Computed values

DFT (PBEsol) predicts that Ti2RuSi2 (C2/m) has a volume of 14.5 Å³/atom.

B1WC gives InF (I4/mmm) a calculated smallest direct gap of 2.645 eV.

HSE06+D3(BJ) predicts that As4Se3SCl4 (Cm) has an electron effective mass of 0.46 m_e.

DFT (PBEsol) gives NaHgI3 (C2/m) an elastic Debye temperature of 76.99 K.

hybrid DFT (HSE06) gives BaPtZn (P-6m2) a density of states within about 0.2 eV of the Fermi level of 0.308 states/eV per atom and a mean Fermi velocity of 6.650 10⁵ m/s.

HISS gives GeCl3 (R-3) (in the SiCl3 lattice) a calculated smallest direct gap of 5.452 eV.

optB88-vdW predicts that TiGaAl2 (I4/mmm) has a volume of 16.1 Å³/atom.

DFT (r2SCAN) predicts that Heusler ScPd2In (Fm-3m) (on the lattice of TiPd2In) (remark: without LO-TO splitting) has a highest zone-center phonon of 237 cm-1.

hybrid DFT (HSE06) gives MnPtNi4 (Cmmm) a volume of 12.6 Å³/atom.

r2SCAN+rVV10 predicts that Ti6PtAg (Pm-3) has a formation energy of -0.34 eV/atom.

rVV10 predicts that WRe2S2Se4 (Cm) has a bulk modulus of 50 GPa.

hybrid DFT (HSE06) predicts that ordered Cd0.6Hg0.4S0.2Se0.8 (R3m) has a formation energy of -0.58 eV/atom.

hybrid DFT (HSE06) predicts that Ta2W2Mo (C2/m) has a density of states within about 0.2 eV of the Fermi level of 0.440 states/eV per atom.

DFT (PBEsol) predicts that KCa2InI6 (R3) has a shear modulus (Hill average) of 5.64 GPa, a Young's modulus (Hill average) of 15.28 GPa, an elastic constant C11 of 26.37 GPa, an elastic constant C12 of 16.83 GPa and an elastic constant C13 of 13.80 GPa.

r2SCAN+D3(BJ) gives chalcopyrite-type CuPN2 (-2.4% (110) biaxial strain) a volume of 9.2 Å³/atom.

DFT (PBEsol) gives LiInSSe (I2_12_12_1) (uniaxially strained by -3% along [100]) a lowest optical phonon at the zone centre (negative if imaginary) of 69.37 cm⁻¹, a mean electronic relative permittivity of 5.728 and a long-wavelength refractive index (mean over directions) of 2.393.

DFT (PBEsol) predicts that ordered Ra2SrSe2.5S0.5 (C2/m) has a volume of 35.0 Å³/atom.

BEEF-vdW gives W3NbMo2Ru3Ni3 (P-1) a calculated band gap of 0.00 eV.

hybrid DFT (HSE06) gives Sc2Te (I4/mmm) (+1.5% (001) biaxial strain) a calculated band gap of 0.00 eV.

DFT (r2SCAN) predicts that TaAuAl (P6_3/mmc) (remark: without LO-TO splitting) has a highest zone-center phonon of 330 cm-1.

DFT (PBEsol) predicts that CaAg2In (I4/mmm) has a volume of 20.8 Å³/atom.

DFT (r2SCAN) gives Mg2V2O7 (P-1) (-2% biaxial strain in the (010) plane) (remark: without LO-TO splitting) a highest zone-center phonon of 1053 cm-1.

SevenNet-l3i5 (machine-learned potential) gives BaAgAuF6 (C2) (+4.5% shear strain between [001] and [010]) (remark: without LO-TO splitting) a highest zone-center phonon of 533 cm-1.

GW (G₀W₀@r2SCAN) predicts that Sc2Hf2O7 (C2/m) (in the In2Hf2O7 lattice) has a calculated band gap of 6.15 eV.

DFT (PBEsol) predicts that ordered AgAlSeTe0.5S0.5 (P1) has a formation energy of -0.54 eV/atom.

TASK predicts that ordered Rb0.5Na0.5GeH3 (Pm) has a hole mass (harmonic mean over directions) of 1.183 m_e.

hybrid DFT (HSE06) gives ZrNbCO (P4/mmm) a calculated band gap of 0.00 eV.

PET-OMat-S+D3(BJ) (machine-learned potential) gives Mg2CdHg4Te7 (R3m) a bulk modulus of 39 GPa.

DFT (PBEsol) predicts that TaRuCo (P6_3/mmc) has a calculated band gap of 0.00 eV.

DFT (r2SCAN) gives Sc2C (R-3m) a density of states within about 0.4 eV of the Fermi level of 0.619 states/eV per atom.

DFT (r2SCAN) gives AsO2 (C2/c) a mean distance from the As site to its first shell of neighbours of 1.883 Å.

DFT (PBEsol) predicts that ordered Rb2PdSe0.5S1.5 (Cm) (remark: doubtful) has a hole mass (harmonic mean over directions) of 1.442 m_e.